Calculated properties

Q: What does r2SCAN molecular dynamics give for a primary knock-on magnesium atom in MgO (space group Fm-3m, no. 225) (6-fold coordinated by O, 184 atoms in the cell, 0 K, knock-on direction ≈3° from [100] and 3° from an outward bond vector, O atom 2.1 Å ahead and 0.1 Å off that line, one run with recoil energy 117 eV)?
A: The primary knock-on atom (PKA) kinetic energy E_k at a simulation time of 34.3 fs is 1.14 eV, the primary knock-on atom (PKA) kinetic energy E_k at a simulation time of 51.47 fs is 1.45 eV, the primary knock-on atom (PKA) kinetic energy E_k at a simulation time of 76.3 fs is 1.96 eV, the primary knock-on atom (PKA) kinetic energy E_k at a simulation time of 113.99 fs is 0.44 eV, the primary knock-on atom (PKA) kinetic energy E_k at a simulation time of 171.57 fs is 0.73 eV and the primary knock-on atom (PKA) kinetic energy E_k at a simulation time of 257.46 fs is 0.69 eV.

Q: What does r2SCAN molecular dynamics give for a recoiling N atom in AlN (space group P63mc) (wurtzite structure, bonded to 4 Al, 192-atom cell at 0 K, kicked along [-1 0.57 0.43 0.55], 33° from pointing at a bonded neighbour, on a line that passes 1.0 Å from the Al atom 1.6 Å ahead, one trajectory after a recoil of 20.6 eV)?
A: The primary knock-on atom (PKA) kinetic energy E_k at a simulation time of 26.38 fs is 1.17 eV, the primary knock-on atom (PKA) kinetic energy E_k at a simulation time of 39.42 fs is 0.61 eV, the primary knock-on atom (PKA) kinetic energy E_k at a simulation time of 60.47 fs is 0.47 eV, the primary knock-on atom (PKA) kinetic energy E_k at a simulation time of 88.54 fs is 0.13 eV, the primary knock-on atom (PKA) kinetic energy E_k at a simulation time of 130.65 fs is 0.57 eV and the primary knock-on atom (PKA) kinetic energy E_k at a simulation time of 197.31 fs is 0.32 eV.

Task: estimate the r2SCAN molecular dynamics result for a recoiling O atom in Si2N2O (sinoite structure, axes c < b < a, bonded to 2 Si, 200-atom cell at 0 K, kicked along [0.31 -1 -0.4], 80° from pointing at a bonded neighbour, on a line that passes 0.8 Å from the N atom 4.1 Å ahead, one trajectory after a recoil of 13.1 eV).
Answer: primary knock-on atom (PKA) kinetic energy E_k at a simulation time of 27.98 fs 1.01 eV, primary knock-on atom (PKA) kinetic energy E_k at a simulation time of 42.63 fs 0.66 eV, primary knock-on atom (PKA) kinetic energy E_k at a simulation time of 63.68 fs 0.26 eV, primary knock-on atom (PKA) kinetic energy E_k at a simulation time of 95.26 fs 0.50 eV, primary knock-on atom (PKA) kinetic energy E_k at a simulation time of 140.87 fs 0.08 eV and primary knock-on atom (PKA) kinetic energy E_k at a simulation time of 211.05 fs 0.02 eV

Q: What does r2SCAN molecular dynamics give for a primary knock-on silicon atom in Si (space group Fd-3m, no. 227) (primary knock-on atom with 4 bonds to Si, given 24.8 eV of kinetic energy along [0.33 0.32 1], 30° from head-on with a bonded neighbor, aimed 1.2 Å wide of the Si atom 2.0 Å ahead, one 144-atom simulation at 0 K)?
A: The primary knock-on atom (PKA) kinetic energy E_k at a simulation time of 37.28 fs is 6.74 eV, the primary knock-on atom (PKA) kinetic energy E_k at a simulation time of 54.95 fs is 0.96 eV and the primary knock-on atom (PKA) kinetic energy E_k at a simulation time of 84.78 fs is 0.53 eV.

Task: estimate the r2SCAN molecular dynamics result for a recoiling As atom in GaAs (space group F-43m) (bonded to 4 Ga, 144-atom cell at 0 K, kicked along [0.17 -1 0.01], 48° from pointing at a bonded neighbour, on a line that passes 1.6 Å from the Ga atom 4.4 Å ahead, one trajectory after a recoil of 15.7 eV).
Answer: primary knock-on atom (PKA) kinetic energy E_k at a simulation time of 59.62 fs 4.32 eV, primary knock-on atom (PKA) kinetic energy E_k at a simulation time of 91.76 fs 1.23 eV, primary knock-on atom (PKA) kinetic energy E_k at a simulation time of 133.45 fs 0.50 eV, primary knock-on atom (PKA) kinetic energy E_k at a simulation time of 200.95 fs 0.63 eV, primary knock-on atom (PKA) kinetic energy E_k at a simulation time of 305.5 fs 0.25 eV and primary knock-on atom (PKA) kinetic energy E_k at a simulation time of 455.5 fs 0.36 eV

Task: estimate the r2SCAN molecular dynamics result for a primary knock-on nitrogen atom in Si3N4 (β-Si3N4, PKA on a threefold axis and bonded to 3 Si, 182-atom supercell, 0 K, recoil direction ~3° from [0001], 87° from the direction to a bonded neighbor, impact parameter 0.1 Å with the N atom 2.9 Å ahead, single trajectory, PKA energy 17.2 eV).
Answer: primary knock-on atom (PKA) kinetic energy E_k at a simulation time of 2.94 fs 16.08 eV, primary knock-on atom (PKA) kinetic energy E_k at a simulation time of 3.7 fs 15.41 eV, primary knock-on atom (PKA) kinetic energy E_k at a simulation time of 5.27 fs 13.57 eV, primary knock-on atom (PKA) kinetic energy E_k at a simulation time of 7.85 fs 10.12 eV, primary knock-on atom (PKA) kinetic energy E_k at a simulation time of 11.98 fs 6.76 eV and primary knock-on atom (PKA) kinetic energy E_k at a simulation time of 17.49 fs 1.38 eV

Q: What does r2SCAN molecular dynamics give for a recoiling O atom in SiO2 (α-quartz structure, bonded to 2 Si, 180-atom cell at 0 K, kicked about 3° off [11-20], 22° from pointing at a bonded neighbour, on a line that passes 0.3 Å from the O atom 4.9 Å ahead, one trajectory after a recoil of 39.1 eV)?
A: The primary knock-on atom (PKA) kinetic energy E_k at a simulation time of 27.45 fs is 6.88 eV, the primary knock-on atom (PKA) kinetic energy E_k at a simulation time of 41.8 fs is 2.89 eV, the primary knock-on atom (PKA) kinetic energy E_k at a simulation time of 63.34 fs is 0.21 eV, the primary knock-on atom (PKA) kinetic energy E_k at a simulation time of 93.04 fs is 0.37 eV, the primary knock-on atom (PKA) kinetic energy E_k at a simulation time of 138.47 fs is 0.05 eV and the primary knock-on atom (PKA) kinetic energy E_k at a simulation time of 207.78 fs is 0.11 eV.

Q: What does r2SCAN molecular dynamics give for a recoiling Ge atom in Ge (space group Fd-3m) (bonded to 4 Ge, 144-atom cell at 0 K, kicked along [-1 -0.48 0.9], 16° from pointing at a bonded neighbour, on a line that passes 0.7 Å from the Ge atom 2.4 Å ahead, one trajectory after a recoil of 13.1 eV)?
A: The primary knock-on atom (PKA) kinetic energy E_k at a simulation time of 6.87 fs is 11.82 eV, the primary knock-on atom (PKA) kinetic energy E_k at a simulation time of 8.87 fs is 10.81 eV, the primary knock-on atom (PKA) kinetic energy E_k at a simulation time of 13.22 fs is 7.61 eV, the primary knock-on atom (PKA) kinetic energy E_k at a simulation time of 18.67 fs is 3.39 eV, the primary knock-on atom (PKA) kinetic energy E_k at a simulation time of 28.16 fs is 1.64 eV and the primary knock-on atom (PKA) kinetic energy E_k at a simulation time of 40.74 fs is 1.60 eV.